Simulation summary

## AlZr4N3 [P6_3/mmc]
DFT (r2SCAN) results
real part of the dielectric function at 633 nm: -5.3
imaginary dielectric function ε2(633 nm): 28